When the aluminum–silver neutral-atom pair in isolation (lowest electronic state found, relative to the separate atoms) is calculated with scalar-relativistic CCSD(T) (remark: not checked against measurements), the interatomic potential energy U(r) at r = 0.2 Å is 10966.5 eV, the interatomic potential energy U(r) at r = 0.25 Å is 6730.6 eV, the interatomic potential energy U(r) at r = 0.3 Å is 4437.9 eV, the interatomic potential energy U(r) at r = 0.35 Å is 3097.6 eV, the interatomic potential energy U(r) at r = 0.4 Å is 2204.9 eV and the interatomic potential energy U(r) at r = 0.45 Å is 1581.6 eV.

When the dissociative (e,2e) ionization of gas-phase SiCl<sub>2</sub>(NH<sub>2</sub>) to NH<sub>2</sub>⁺ and neutral SiCl<sub>2</sub> is calculated with r2SCAN-D4//ωB97X-D3(BJ) (remark: not checked against measurements), the thermochemical threshold E<sub>th</sub>(0 K) is 13.97 eV.

When In<sub>Li</sub> in LiNbO3-type LiTaO<sub>3</sub> is calculated with DD-RSH-CAM, the closest indium–oxygen distance, charge state +2 is 2.08 angstrom, the off-center displacement of In (charge state +2) is 0.03 angstrom, the closest indium–oxygen distance, charge state 0 is 2.33 angstrom and the off-center displacement of In (charge state 0) is 0.43 angstrom.

We ran PBEsol on rescaled r2SCAN geometries on a self-supporting film (orientation (111), thickness 1.24 nm) of TiSi<sub>2</sub> [Fddd, no. 70] (with a the shortest axis and c the longest, 20 atomic layers, both faces Si-terminated and cut 0.28 Å above the next Si layer) (remark: not checked against measurements; partly reconstructed from the ideal cut) and found that its excess energy with respect to bulk at 0 K with diamond-cubic silicon as the reference for surplus atoms is 0.284 eV per atom and its E<sub>excess</sub>/A<sub>nominal</sub> at 0 K (surplus atoms vs. diamond Si) is 2.03 J m-2.

We ran harmonic transition-state theory on optB88-vdW//rev-vdW-DF2 on the surface step Ta(CH<sub>3</sub>)<sub>3</sub>Cl<sub>2</sub>* + H* ⟶ Ta(CH<sub>3</sub>)<sub>2</sub>Cl<sub>2</sub>* + CH<sub>4</sub>* on Al<sub>3</sub>Ta(110) terminated by Al (remark: the same calculation in rev-vdW-DF2 missed its lab check on barriers) and found that its log10 of the reverse rate coefficient in s⁻¹ per surface site at 300 °C, for unit coverages of the reacting species is -11.1.

We ran r2SCAN ΔSCF on r2SCAN+rVV10 geometries on a Cl atom (bonded to Al and 2 Ni of the surface) of reacted Si2Cl6 (split into Cl5Si2 (on Ni) and Cl (on Al and Ni)) on bare (110) face of NiAl (coverage 1.08 per nm²) (remark: not checked against measurements; other products may be lower) and found that its Cl 2p3/2 core-level shift (CLS) from Cl bound to Si in gas-phase Si<sub>2</sub>Cl<sub>6</sub> after conversion to the vacuum scale by adding the adsorbate-free surface's work function is -2.71 eV, its initial-state Cl 2p3/2 chemical shift referenced to Si-bonded Cl in the free Si<sub>2</sub>Cl<sub>6</sub> molecule, after adding the surface's pre-adsorption work function is 0.34 eV and its core-hole screening part of the Cl 2p3/2 CLS relative to Cl bonded to Si in an isolated Si<sub>2</sub>Cl<sub>6</sub> molecule, with the pre-adsorption surface work function added to the binding energy is -3.05 eV.

When an isolated [110] nanowire with a diameter of 0.8 nm, made of PtAl [P2<sub>1</sub>3, no. 198] (24 atoms per repeat, as Al12Pt12, 300 K, current along the wire) is calculated with PBEsol + non-self-consistent spin-orbit coupling on rescaled r2SCAN geometries (remark: not checked against measurements), the conductance in the ballistic limit (Fermi energy shifted by -0.2 eV) is 2.89 G₀, the conductance in the ballistic limit (Fermi energy shifted by -0.1 eV) is 2.32 G₀, the conductance in the ballistic limit (Fermi energy shifted by +0.1 eV) is 2.41 G₀ and the conductance in the ballistic limit (Fermi energy shifted by +0.2 eV) is 1.95 G₀.

When the reaction O-H* + Mo(PhEt)2 → O-Mo(PhEt)(PhEt·H)* (Mo(PhEt)2 = bis(ethylbenzene)molybdenum) at a full inhibitor layer of ethanol (bound by EtOH + OH* → C2H5O* + H2O; 5.4 per nm²), less one molecule per cell, on amorphous Al<sub>2</sub>O<sub>3</sub> with 7.2 OH/nm² (1.11 nm² cell) is calculated with HSE06-D3(BJ)//r2SCAN+rVV10 (remark: not checked against measurements; a spectator ligand has slipped on or left its metal; an unconfirmed saddle; one patch of a glass that a learned potential made; the slab has a lower form), the apparent barrier (transition state vs. separated reactants) is 1.85 eV and the ΔE<sub>TS</sub> = E<sub>TS</sub>(with inhibitor) − E<sub>TS</sub>(without inhibitor), best site on each surface is 1.49 eV.

When O at an interstitial site in amorphous In-Zn oxide (In:Zn = 1:3 at. ratio) (at a site where it rests at charge 0 as a peroxide ion, with O bonded to Zn at 2.12 Å, In at 2.16 Å, and O bonded to Zn at 1.99 Å, Zn at 2.04 Å, Zn at 2.13 Å) is calculated with r2SCAN (remark: a learned potential made the glass; not checked against measurements, and a related check on crystals missed; a single hole may be bound too weakly; one site in one model), the trap depth E<sub>c</sub> − E<sub>t</sub> (1-/0) is 0.55 eV, the trap depth E<sub>c</sub> − E<sub>t</sub> (2-/1-) is 0.51 eV, the trap level E<sub>t</sub> − E<sub>v</sub> (1-/0) is 0.39 eV and the trap level E<sub>t</sub> − E<sub>v</sub> (2-/1-) is 0.44 eV.

We ran r2SCAN on polar o-Hf<sub>0.5</sub>Zr<sub>0.5</sub>O<sub>2</sub> co-doped on the cation sublattice with Y (12.5%) and Ta (12.5%) (stress-free, one quasi-random Hf12Zr12Y4Ta4O64 cell) (remark: not checked against measurements) and found that its lattice parameter a is 5.281 angstrom, its lattice parameter b is 5.069 angstrom and its c-axis lattice parameter is 5.100 angstrom.

We ran r2SCAN on an In atom (bonded to 4 O; to 5 O without the defect; 3.67 Å from the defect) at an O vacancy (charge +2; the missing O was bonded to 1 In and 2 Ga; nearest metals Ga at 1.6 Å, Ga at 2.1 Å, In at 2.3 Å, In at 3.3 Å and Zn at 3.6 Å) in amorphous InGaZnO<sub>4</sub> cooled from the melt at 270 K/ps (remark: such values missed their lab check, which had only other elements; a learned potential made the glass; includes a lasting rearrangement of the glass) and found that its ¹¹⁵In NQCC (C_Q) is 235 MHz and its EFG asymmetry parameter η is 0.55.

We ran r2SCAN ΔSCF on r2SCAN+rVV10 geometries on a surface Mo atom (bonded to 10 Mo, and to 2 Cl of the adsorbate; 0.1 Å above the adsorbate-free surface's top heavy atom) beside reacted GaCl3 (split into Ga (on Mo) and 3 × Cl (on Mo)) on clean Mo(110) (coverage 0.89 per nm²) (remark: its lab check passed, but had no case like this; other products may be lower) and found that its Mo 3d5/2 core-level binding energy (CLBE, Fermi-level reference, aligned to one measured peak) is 227.85 eV, its Mo 3d5/2 core-level shift with respect to the substrate line is -0.05 eV, its initial-state Mo 3d5/2 chemical shift referenced to the substrate signal is 0.17 eV and its final-state contribution to the Mo 3d5/2 core-level shift relative to the substrate peak is -0.22 eV.

We ran DD-PBE0 on interstitial H in amorphous In-Zn oxide (In:Zn = 2:1) (Fermi level at the conduction band minimum, against ½H2) (remark: a learned potential made the glass; not checked against measurements) and found that its root-mean-square deviation of the formation energy from its site average, charge +1 is 0.23 eV.

When the reaction O-H* + Hf(NEtMe)4 → O-Hf(NEtMe)3* + HNEtMe (Hf(NEtMe)4 = tetrakis(ethylmethylamido)hafnium) at a full inhibitor layer of butylphosphonic acid (bound by BuPO3H2 + OH* → PC4H10O3* + H2O; 3.3 per nm²) on amorphous HfO<sub>2</sub> with 6.7 OH/nm² (1.19 nm² cell, gas at 10 Pa) is calculated with transition-state theory on ωB97M-V//r2SCAN+rVV10 (remark: not checked against measurements; a structure isn't fully relaxed; from a constrained structure, not a true saddle; one patch of a glass that a learned potential made; other bonds change too; with estimated vibrations), the log10(k/s⁻¹) from the adsorbed state at 250 °C is -30.4.

We ran r2SCAN+rVV10 on the etch step (*Ge)3GeH + H2O(g) → (*Ge)3Ge(OH) + H2(g) (H2O replacing H) on hydrogen-terminated germanium (111) with one Ge-H bond per top-layer atom (1.25 nm² cell) and found that its Ge-O distance at the transition state (a bond that the reaction forms) is 2.07 Å, its H-H distance at the transition state (a bond that the reaction forms) is 1.06 Å, its scissile O–H bond length in the transition structure is 1.18 angstrom, its scissile Ge–H bond length in the transition structure is 1.96 angstrom and its ν<sub>imag</sub>(TS) (lower bound) is 1279 1/cm.

When Ni on Si's site in Ti5Si3 [P63/mcm] is calculated with PBEsol on r2SCAN geometries (remark: not checked against measurements; a lower electronic state may exist), the solution energy of Ni relative to bulk Ni and bulk Si is 1.81 eV.

We ran r2SCAN+rVV10 + harmonic transition-state theory on rescaled rev-vdW-DF2 geometries and vibrations on O diffusion into the Al-terminated Al<sub>3</sub>Ti(110) surface (the most weakly bound atom of an adsorbed layer of 10.0 O atoms/nm² (7 per cell), with the others left on the surface, from its most stable site up to 2.15 Å deep to that 2.15 to 5 Å deep) (remark: not checked against measurements; the layer reconstructs the surface, and other reconstructions may be lower; metastable, as a structure with another adatom moved lies lower; rough, as the saddle is mainly a motion of other atoms) and found that its decadic logarithm of the 200 °C rate coefficient in s⁻¹ is -3.7, its decadic logarithm of the 300 °C rate coefficient in s⁻¹ is -0.8 and its decadic logarithm of the 400 °C rate coefficient in s⁻¹ is 1.2.

We ran r2SCAN+rVV10 with HSE06 band edges on Si<sub>Sb</sub> in rhombohedral Sb<sub>2</sub>Te<sub>3</sub> (with the pure elements as reservoirs) (remark: an unsure finite-size correction; not checked against measurements) and found that its formation energy (E<sub>F</sub> = E<sub>g</sub>/2) is 0.61 eV and its thermodynamically stable charge state at E<sub>F</sub> = E<sub>VBM</sub> + E<sub>g</sub>/2 is -1 e.

When an isolated pair of neutral F atoms (lowest electronic state found, classical scattering by the repulsive part of the potential, by centre-of-mass energy) is calculated with scalar-relativistic ωB97M-V (remark: not checked against measurements), the MTCS at 100 eV is 1.42 Å², the MTCS at 300 eV is 0.804 Å², the MTCS at 1000 eV is 0.354 Å² and the MTCS at 3000 eV is 0.128 Å².

We ran r2SCAN+rVV10 on MeSO3H adsorbed on TiN(111), with a full layer of NH in the places of the next N (coverage 1.08 per nm², intact) (remark: not checked against measurements; an idealized termination; at best metastable, as a reacted form is lower in r2SCAN+rVV10) and found that its ΔE<sub>ads</sub> (negative means binding) is -0.79 eV.

When CF adsorbed on Ru(0001) precovered with 1 ML H in fcc hollows (coverage 0.99 per nm², intact) is calculated with rev-vdW-DF2 (remark: not checked against measurements; at best metastable, as a reacted form is lower in r2SCAN+rVV10; a bond of the surface opens), the ΔE<sub>ads</sub> (negative means binding) is -4.17 eV.

When the reaction 1/2 H2(g) → H(surface) on initially bare Si(111), with adatoms and rest atoms (2×2), after adsorbing 7.8 H per nm² (1.53 nm² cell) is calculated with rev-vdW-DF2//r2SCAN+rVV10 (remark: r2SCAN+rVV10 missed its lab check on metals; a rebuilt layer, which a real surface needn't reach), the mean reaction energy between zero coverage and this coverage is -0.83 eV and the mean energy change of the reaction on going from 5.2 nm⁻² to this coverage is -0.81 eV.

When YPdSn [Pnma, no. 62] (r2SCAN structure, axes b < a < c) is calculated with LAK, the ρ₀λ product along a (constant mean free path approximation) is 19.7 ×10⁻¹⁶ Ω m², the ρ₀λ product along b (constant mean free path approximation) is 14.2 ×10⁻¹⁶ Ω m², the (ρ₀λ)_c, constant mean free path is 25.8 ×10⁻¹⁶ Ω m² and the ρ×λ figure of merit (constant mean free path, from the isotropic average of the conductivity tensor) is 18.8 ×10⁻¹⁶ Ω m².

When the reaction RuCl2(CO)* → RuCl(CO)* + Cl* on Ru/Si-terminated CsCl-type RuSi(110) is calculated with rev-vdW-DF2 (remark: this method missed its lab check; the saddle has no imaginary mode on a rigid slab), the activation energy (E<sub>a</sub>) relative to the adsorbed reactant state is 0.23 eV.

We ran a collision-limit estimate on CCSD(T)//PBE0-D3(BJ) on the gas-phase reaction AsEtCl2 → AsCl2 + Et (remark: not checked against measurements) and found that its upper limit of log10 k∞ (k∞ in s⁻¹) at 200 °C is -8.5, its upper limit of log10 k∞ (k∞ in s⁻¹) at 300 °C is -3.6 and its upper limit of log10 k∞ (k∞ in s⁻¹) at 400 °C is -0.2.

We ran harmonic transition-state theory on rev-vdW-DF2 on the decomposition of adsorbed H<sub>2</sub>O to adsorbed OH and adsorbed H on the silicon-terminated (10-11) face of hexagonal MoSi<sub>2</sub> (remark: this method missed its lab check on barriers) and found that its base-10 logarithm of the forward reaction rate constant in s⁻¹ at 200 °C is 9.7, its base-10 logarithm of the forward reaction rate constant in s⁻¹ at 300 °C is 10.1, its base-10 logarithm of the forward reaction rate constant in s⁻¹ at 400 °C is 10.5, its log10 of the reverse rate coefficient in s⁻¹ per surface site at 300 °C, for unit coverages of the reacting species is -0.2 and its log10 of the fraction of gas-phase collisions with the surface that lead to reaction at 300 °C is -2.3.

We ran scalar-relativistic CCSD(T) on the carbon–strontium neutral-atom pair in isolation (lowest electronic state found, spin-unrestricted) (remark: unlike r2SCAN's) and found that its N↑ − N↓ at 1.8 Å separation is 0.00.

We ran HSE06 + Boltzmann transport with a constant mean free path on Ca<sub>7</sub>Ni<sub>4</sub>Sn<sub>13</sub> [P4/m, no. 83] (r2SCAN structure) (remark: the same calculation in r2SCAN missed its lab check; so anisotropic that a polycrystal's value can lie far from the mean) and found that its ordinary low-field Hall coefficient R<sub>H</sub> for B ∥ a at 295 K (negative for electrons) is 3.09 ×10⁻¹⁰ m³/C, its normal Hall coefficient at 295 K in a weak magnetic field parallel to c (negative for n-type conduction) is 38.0 ×10⁻¹⁰ m³/C and its direction-averaged ordinary low-field Hall coefficient R<sub>H</sub> at 295 K (negative for electrons) is 14.7 ×10⁻¹⁰ m³/C.

We ran RPBE//r2SCAN+rVV10 on the etch step (*O)3SiF + COF2(g) → (*O)2SiF2 + *OCOF (COF2 breaking the Si-O back bond) on amorphous SiO<sub>2</sub> with a surface OH density of 4.1 nm⁻² (at the Si that starts bonded to F at 1.58, O at 1.60, O at 1.61 and O at 1.63 Å, whose 1.63 Å bond breaks, 1.45 nm² cell) (remark: r2SCAN+rVV10 missed its lab check on barriers; one patch of a glass that a learned potential made; one site of one small amorphous model; the reference surface relaxed to a lower form; the surface is metastable, as it has a lower form) and found that its ΔE‡ relative to the adsorbed reactants is 2.03 eV, its E(TS) − E(separated reactants) is 2.23 eV, its reverse activation energy is 3.42 eV and its overall activation energy (maximum energy increase from any state to any subsequent state) is 2.23 eV.

We ran r2SCAN on wurtzite GaN ((0001) film at +3% biaxial strain, single domain) (remark: not checked against measurements) and found that its second-order elastic constant C11 is 307 GPa, its second-order elastic constant C12 is 87 GPa, its second-order elastic constant C13 is 83 GPa, its second-order elastic constant C33 is 340 GPa and its second-order elastic constant C44 is 101 GPa.

When an In atom (bonded to 6 O; 3.91 Å from the defect) at interstitial H (charge -1; as a hydroxyl; nearest metals In at 2.6 Å, In at 2.7 Å, In at 2.8 Å, In at 2.9 Å and In at 2.9 Å) in a-In-Zn-O (cation ratio In:Zn = 5:1) is calculated with r2SCAN (remark: not checked against measurements; a learned potential made the glass; it may ionize in a larger cell; metals trap two of the electrons, and in HSE06 such forms are almost never as stable as charge +1; includes a lasting rearrangement of the glass; without the cell's charged background, about 0.2 eV higher per unit of positive charge; with the core hole its sign may differ), the initial-state contribution to the In 1s binding energy shift from the average over In atoms in the defect-free film is 0.05 eV and the initial-state In 1s core-level shift (CLS) from the same atom's binding energy in the pristine structure is 0.05 eV.

When substitutional Si on the W site in freestanding WSi<sub>2</sub>N<sub>4</sub> monolayer is calculated with HSE06 (remark: not checked against measurements), the formation energy when neutral (from diamond-structure Si and bcc W) is 4.70 eV.